DFT results

Crystal, System, Method, Remark, Standard ΔG at 25 °C [kJ mol⁻¹]
"aqueous conversion of [WO2(HPO4)(OH)(H2O)2]⁻ (distorted octahedral, singlet, ligand bound by 1 phosphoryl O, protonated at phosphoryl O) to [WO2(HPO4)(OH)]⁻ (trigonal bipyramidal, singlet, ligand bound by 2 phosphoryl O, protonated at phosphoryl O)", "balanced by liquid water; ligand, in any protonation state: phosphate", ωB97M-V/SMD//B3LYP-D4 with no outer waters, not checked against measurements, -7.5
"aqueous conversion of [W(OH)5(H2O)]⁻ (distorted octahedral, triplet) to [WO(OH)3]⁻ (square planar, singlet)", equation balanced using liquid H2O, PBE0-D3(BJ)/SMD//B3LYP-D4 with no outer waters, not checked against measurements, -1.3
"aqueous conversion of [Hf(C2H4NO2)(OH)5]²⁻ (pentagonal bipyramidal, singlet, ligand bound by 1 amine N and 1 carboxyl O) to [Hf(C2H4NO2)(OH)5]²⁻ (octahedral, singlet, ligand bound by 1 amine N)", "ligand, in any protonation state: glycinate", r²SCAN-D4/SMD//B3LYP-D4 with no outer waters, not checked against measurements, 7.4
"the aqueous conversion of [MoO2(C6H5O3)(OH)(H2O)] (distorted octahedral, singlet, ligand bound by 1 carbonyl O and 1 phenolic O) to [MoO2(C6H5O3)(OH)] (trigonal bipyramidal, singlet, ligand bound by 1 carbonyl O and 1 phenolic O)", "balanced by liquid water; ligand, in any protonation state: maltolate", r²SCAN-D4/SMD//B3LYP-D4 with no outer waters, not checked against measurements, 5.7